AlBeFeV in F-43m
functional: r²SCAN
vanadium 3d occupation number per atom: 4.0
centre of gravity of the occupied V 3d states with respect to the top of the valence band: -1.97 eV
iron 3d occupation number per atom: 7.0
centre of gravity of the occupied Fe 3d states with respect to the top of the valence band: -1.84 eV
aluminum 3p occupation number per atom: 2.3
centre of gravity of the occupied Al 3p states with respect to the top of the valence band: -3.73 eV

In2Zr in Cmmm
functional: r²SCAN
zirconium 4d occupation number per atom: 3.2
centre of gravity of the occupied Zr 4d states with respect to the Fermi energy: -1.84 eV
indium 5s occupation number per atom: 1.1
centre of gravity of the occupied In 5s states with respect to the Fermi energy: -5.99 eV
indium 5p occupation number per atom: 2.1
centre of gravity of the occupied In 5p states with respect to the Fermi energy: -3.33 eV

Co3Y2Ge5 in Ibam
functional: r²SCAN
germanium 4p occupation number per atom: 2.9
centre of gravity of the occupied Ge 4p states with respect to the Fermi energy: -3.64 eV

InAu2BaGe in P4/nmm
functional: r²SCAN
barium 5p occupation number per atom: 6.0
centre of gravity of the occupied Ba 5p states with respect to the Fermi energy: -13.48 eV
gold 5d occupation number per atom: 9.6
centre of gravity of the occupied Au 5d states with respect to the Fermi energy: -4.77 eV
indium 5s occupation number per atom: 1.3
centre of gravity of the occupied In 5s states with respect to the Fermi energy: -5.37 eV

Sr3AsBrCl2 in P4/mmm
functional: r2SCAN+rVV10
arsenic 4s occupation number per atom: 1.8
centre of gravity of the occupied As 4s states with respect to the top of the valence band: -9.02 eV
arsenic 4p occupation number per atom: 5.1
centre of gravity of the occupied As 4p states with respect to the top of the valence band: -0.93 eV
bromine 4p occupation number per atom: 5.8
centre of gravity of the occupied Br 4p states with respect to the top of the valence band: -4.13 eV

Co4YLaP4 in P4/mmm
functional: r²SCAN
lanthanum 5d occupation number per atom: 2.2
centre of gravity of the occupied La 5d states with respect to the Fermi energy: -3.10 eV
lanthanum 4f occupation number per atom: 0.2
centre of gravity of the occupied La 4f states with respect to the Fermi energy: -1.85 eV
yttrium 4d occupation number per atom: 2.3
cobalt 3d occupation number per atom: 8.0

IrNiCa2N2 in P4_2/mnm
functional: r²SCAN
nickel 3d occupation number per atom: 8.7
centre of gravity of the occupied Ni 3d states with respect to the Fermi energy: -2.10 eV
iridium 5d occupation number per atom: 7.7
centre of gravity of the occupied Ir 5d states with respect to the Fermi energy: -3.09 eV
nitrogen 2p occupation number per atom: 4.4
centre of gravity of the occupied N 2p states with respect to the Fermi energy: -4.89 eV

AgPd4Mg5 in P4/mmm
functional: r²SCAN
palladium 4d occupation number per atom: 9.7
centre of gravity of the occupied Pd 4d states with respect to the Fermi energy: -3.23 eV
silver 4d occupation number per atom: 9.9
centre of gravity of the occupied Ag 4d states with respect to the Fermi energy: -5.36 eV